r2SCAN gives tetragonal CoRuRh2 (space group P4/mmm, #123) a calculated bandgap energy of 0.00 eV.
HSE06 predicts that monoclinic KLiN2H4S2O6 (space group P21, #4) has a calculated bandgap energy of 7.30 eV.
r2SCAN gives orthorhombic TlMnAuS2 (space group Cmme, #67) a calculated bandgap energy of 1.10 eV.
r2SCAN predicts that trigonal Zr2O (space group P-3m1, #164) has a calculated bandgap energy of 0.00 eV.
r2SCAN+rVV10 predicts that monoclinic BaBiBSe4 (space group P21/m, #11) has a calculated bandgap energy of 1.45 eV.
HSE06 predicts that rhombohedral AgFeO3 (space group R-3, #148) has a calculated bandgap energy of 0.41 eV.
HSE06 predicts that rhombohedral Rb2KGa3F12 (space group R-3m, #166) has a calculated bandgap energy of 8.00 eV.
r2SCAN predicts that monoclinic YCuGa (space group C2/m, #12) has a calculated bandgap energy of 0.00 eV.
r2SCAN predicts that NbVCo2Sn2 (space group Pm) has a calculated bandgap energy of 0.88 eV.
r2SCAN gives orthorhombic ScCrSi (space group Pnma, #62) a calculated bandgap energy of 0.00 eV.
r2SCAN+U+rVV10 predicts that triclinic KNaCo2Br8 (space group P1, #1) has a calculated bandgap energy of 1.06 eV.
HSE06 predicts that monoclinic BiSbAs2 (space group Pm, #6) has a calculated bandgap energy of 0.00 eV.
HSE06 predicts that cubic TlCu6O8I (space group Fm-3m, #225) has a calculated bandgap energy of 0.00 eV.
HSE06 predicts that triclinic CuCoV4O12 (space group P1, #1) has a calculated bandgap energy of 2.71 eV.
r2SCAN predicts that monoclinic Ag2PF6 (space group C2/c, #15) has a calculated bandgap energy of 0.00 eV.
HSE06 gives FeCr2Ti3(PO4)6 (space group P1) a calculated bandgap energy of 1.03 eV.